Task: estimate the WC result for the (110) surface of Nb2CrRu (P4/mmm) (8.7 Å film) (remark: doubtful: it includes the strain energy of another functional's geometry).
Answer: surface energy 2.95 J/m2

Task: estimate the mBEEF result for a (110) slab of Cs5HBr4 (I4/mmm) (10.7 Å film) (remark: doubtful: it includes the strain energy of another functional's geometry).
Answer: surface energy 0.10 J/m2

Q: What does PET-MAD-S 1.6 (machine-learned potential) give for a (010) slab of LaRh2Zn5 (Immm) (7.5 Å film)?
A: The surface energy is 1.12 J/m2.

Q: What does PBEsol give for the (100) surface of Sr2AuCu (P21/m) (11.5 Å film)?
A: The surface energy is 0.60 J/m2.

Q: What does r2SCAN give for a (100) slab of BaAu2GaAl (I-4m2) (6.7 Å film)?
A: The surface energy is 0.84 J/m2.

Q: What does HSE12s give for a (100) slab of MgY2Se3 (I4/mmm) (7.9 Å film) (remark: doubtful: it includes the strain energy of another functional's geometry)?
A: The surface energy is 0.91 J/m2.

Q: What does r2SCAN give for a (100) slab of Pd8AuIn2 (C2/m) (13.4 Å film)?
A: The surface energy is 1.47 J/m2.

Task: estimate the SevenNet-l3i5 (machine-learned potential) result for the (110) surface of IrCuAl2 (Cmme) (6.4 Å film).
Answer: surface energy 1.25 J/m2

Task: estimate the r2SCAN result for the (11-20) surface of Sn2AsTe (R3m) (8.2 Å film).
Answer: surface energy 0.35 J/m2

Q: What does PBEsol give for a (001) slab of Zr3CoGe2 (Pnma) (15.6 Å film)?
A: The surface energy is 1.89 J/m2.

Task: estimate the vdW-DF-cx result for a (101) slab of Ag2Cu3 (P4/nmm) (11.3 Å film) (remark: doubtful: it includes the strain energy of another functional's geometry).
Answer: surface energy 1.76 J/m2

Q: What does PBEsol give for the (110) surface of Hf2MoIn (P4/mmm) (9.7 Å film)?
A: The surface energy is 2.00 J/m2.

Task: estimate the WC result for a (100) slab of YPtAg2 (I4/mmm) (8.0 Å film) (remark: doubtful: it includes the strain energy of another functional's geometry).
Answer: surface energy 1.56 J/m2

Task: estimate the LDA result for a (11-20) slab of Na2LiCoH6 (P-3m1) (7.5 Å film) (remark: doubtful: it includes the strain energy of another functional's geometry).
Answer: surface energy 0.52 J/m2

Q: What does r2SCAN+D3(BJ)+SOC give for a (11-20) slab of Bi2AsSe (R-3m) (10.2 Å film) (remark: doubtful: it includes the strain energy of another functional's geometry)?
A: The surface energy is 0.52 J/m2.

Task: estimate the vdW-DF3-opt1 result for a (110) slab of Sr2Ta2O7 (C2/m) (11.2 Å film) (remark: doubtful: it includes the strain energy of another functional's geometry).
Answer: surface energy 0.72 J/m2

Q: What does MEAM (force field) give for the (10-10) surface of TiV2 (P63/mmc) (13.0 Å film)?
A: The surface energy is 2.79 J/m2.

Task: estimate the r2SCAN result for a (11-20) slab of BaCuSi (P-6m2) (12.3 Å film).
Answer: surface energy 0.80 J/m2

Q: What does WC give for a (100) slab of SrSnS2 (Pmn21) (10.4 Å film) (remark: doubtful)?
A: The surface energy is 0.76 J/m2.

Q: What does r2SCAN give for a (11-20) slab of Sc2In2S (R-3m) (5.2 Å film)?
A: The surface energy is 0.93 J/m2.

Q: What does PET-OMAD-S (machine-learned potential) give for a (110) slab of Hf4ZrC2N3 (C2/m) (9.1 Å film)?
A: The surface energy is 3.32 J/m2.

Q: What does HISS give for the (100) surface of Rb2CdSnTe4 (I-42m) (8.8 Å film) (remark: doubtful: it includes the strain energy of another functional's geometry)?
A: The surface energy is 0.16 J/m2.

Q: What does r2SCAN+SOC give for the (10-10) surface of Sc2HfZn6 (P6/mmm) (19.3 Å film)?
A: The surface energy is 1.65 J/m2.

Q: What does SG4 give for a (100) slab of LaCuNiGe2 (I-4m2) (4.2 Å film) (remark: doubtful: it includes the strain energy of another functional's geometry)?
A: The surface energy is 1.47 J/m2.

Q: What does HSE06 give for a (110) slab of TiRh5Ga4 (P4/mmm) (4.2 Å film) (remark: doubtful: it includes the strain energy of another functional's geometry)?
A: The surface energy is 1.75 J/m2.

Task: estimate the GAM result for a (10-10) slab of UAu2 (P6/mmm) (4.1 Å film) (remark: not the ground state; doubtful: it includes the strain energy of another functional's geometry).
Answer: surface energy 0.71 J/m2

Q: What does r2SCAN give for a (110) slab of Mg5AgSn4 (P4/mmm) (9.4 Å film)?
A: The surface energy is 0.53 J/m2.

Q: What does r2SCAN+SOC give for a (100) slab of Y2IrSi2 (P4/mbm) (9.7 Å film)?
A: The surface energy is 1.56 J/m2.

Q: What does PBEsol give for a (010) slab of orthorhombic Cu2GeSe3 (5.8 Å film)?
A: The surface energy is 0.37 J/m2.

Q: What does MS1 give for a (110) slab of tetragonal CeC2 (15.7 Å film) (remark: doubtful: it includes the strain energy of another functional's geometry)?
A: The surface energy is 0.71 J/m2.

Task: estimate the PBEsol result for a (100) slab of BaAu2ZnIn (I-4m2) (6.7 Å film).
Answer: surface energy 0.77 J/m2

Task: estimate the PBEsol result for a (100) slab of CdZnS2 (Pmn21) (7.9 Å film).
Answer: surface energy 0.39 J/m2